Computed values

Task: estimate the B2GP-PLYP-D3(BJ)//ωB97X-D3(BJ) result for the gas-phase dissociative electron attachment e⁻ + nPrCHO → nPr⁻ + HCO (parent molecule: butanal) (remark: not checked against measurements).
Answer: thermochemical threshold energy at 0 K 3.56 eV